Calculations on LaLuO<sub>3</sub> (lanthanum lutetium oxide) (space group P3m1) ((11-20) plane strained biaxially by -1.6%) with vdW-DF-C09 yield an electron effective mass of 1.11 m_0.
Calculations on UFe4B (space group P6/mmm) with MACE-MPA-0 (machine-learned potential) yield a formation energy per atom of -0.17 eV atom⁻¹.
Calculations on CsLaSi2O6 (space group P4/mmm) with GGA-PBEsol (remark: doubtful) yield a hole effective mass m<sub>h</sub>* harmonically averaged over directions of 0.902 m_0.
Calculations on Ga<sub>2</sub>SSe<sub>2</sub> (space group Cc) with optB88-vdW yield a theoretical band gap of 1.21 eV.
Calculations on C<sub>4</sub>H<sub>5</sub>N<sub>3</sub>O<sub>2</sub> (space group P1) (uniaxially strained by +2% along [010], zero transverse strain) with r²SCAN yield an electron effective mass of 3.00 m_0.
Calculations on Bi<sub>3</sub>SbO<sub>2</sub>S<sub>4</sub> (space group Cm) with r²SCAN yield a minimum distance from O to its nearest neighbors of 2.155 Å and a longest O bond length in the first coordination shell of 2.232 Å.
With PET-OMat-S (machine-learned potential), we obtain for BaMgInGa<sub>2</sub> (space group F222) a formation energy per atom of -0.40 eV atom⁻¹.
Calculations on MnCu2Zn (space group P4/mmm) with GGA-PBEsol yield a formation energy per atom of 0.05 eV atom⁻¹.
With LDA, we obtain for WCoSi (space group F-43m) a formation energy per atom of -0.16 eV atom⁻¹.
With rev-vdW-DF2, we obtain for CGa<sub>4</sub>Cl<sub>6</sub>O (space group R3m) a hole effective mass m<sub>h</sub>* harmonically averaged over directions of 1.129 m_0.
Calculations on tetragonal zirconium dioxide with rSCAN yield an electron effective mass of 0.83 m_0.
With HSE06, we obtain for Sc<sub>2</sub>MnZrO<sub>6</sub> (space group R3) (at the lattice parameters of Sc<sub>2</sub>MnTiO<sub>6</sub>) a magnetic moment per atom of 0.50 μB per atom.